Computed values

formula, symmetry, method, remark, result
K4Ni(N3)6·2H2O, P-1, r2SCAN, -, elastic constant C44 4.1 GPa; elastic constant C55 6.4 GPa; elastic constant C66 11.2 GPa; elastic constant C14 -2.2 GPa; elastic constant C15 0.6 GPa; elastic constant C16 0.3 GPa
Ca7SnN6, Ibam, r2SCAN shifted to the HSE06 gap, -, calculated absorption onset relative to the band gap 0.28 eV; threshold energy for direct absorption of 10 per micrometer 3.29 eV; α at 589 nm (direct transitions only) 0.00 per μm; ideal PCE at 0.5 μm absorber thickness (direct transitions only) 14.3 %
orthorhombic Ca₃La₂Ag₉, "C222, #21", r2SCAN, -, density of states at the Fermi level 0.54 per eV per atom
monoclinic K₂MgHfSe₄, "P2/m, #10", r2SCAN+rVV10, -, m_h* (∥ b) 0.41 mₑ; effective hole mass along a direction 6° from the a axis 1.3 mₑ; m* of holes at 6° from the normal to (001) 4.7 mₑ
hexagonal Sr₃AuAl₃Si₂, "P6̄2m, #189", r2SCAN, -, Al quadrupolar coupling magnitude 4.18 MHz; highest Al NQR frequency 1.24 MHz; electric field gradient V_zz at Si -6.15 ×10²¹ V/m²; electric field gradient asymmetry η at the silicon nucleus 0.00
orthorhombic La₂OTe₂, "Ibam, #72", r2SCAN+rVV10, -, elastic constant C11 76.8 GPa; elastic constant C12 57.0 GPa; elastic constant C13 41.6 GPa; elastic constant C22 107 GPa; elastic constant C23 33.0 GPa; elastic constant C33 135 GPa
orthorhombic Sr₄NiTaO₈, "Cmmm, #65", r2SCAN+U, -, average Bader charge of Sr 1.60 e; average Bader charge of Ni 1.47 e; average Bader charge of Ta 2.93 e; average Bader charge of O -1.35 e
monoclinic Bi₄GeS₇, "Cm, #8", r2SCAN+rVV10, -, mean Bader basin volume V_Bader of Bi 22.3 Å^3; mean Bader basin volume V_Bader of Ge 16.8 Å^3; mean Bader basin volume V_Bader of S 27.1 Å^3
orthorhombic Ba₆Ag₅Au, "Cmmm, #65", r2SCAN, -, L* (CIELAB colour) 65; CIELAB a* -5; CIELAB yellow-blue coordinate b* -17; metric chroma C*_ab 18
cubic Sr₁₂Ag₆Al, "Im3̄, #204", r2SCAN, -, Sr-4d N(E_F) per eV per Sr atom 0.74; Ag-4d N(E_F) per eV per Ag atom 0.020; Al-3p N(E_F) per eV per Al atom 1.24
BaNb2V2O11, R-3m, GW (G0W0@r2SCAN), -, calculated energy gap 3.9 eV
hexagonal Zr₄GeC₂S, "P6̄m2, #187", r2SCAN, "metallic, and in good metals electrons carry most of the heat", Wiedemann–Franz estimate of the electron thermal conductivity in PBEsol at 300 K 16 W/m·K; B/G 1.53; longitudinal speed of sound 6.85 km/s; transverse sound velocity 4.05 km/s; Debye sound velocity v_D 4.48 km/s; T_D 529 K; minimal lattice thermal conductivity (k_min) 1.3 W/m·K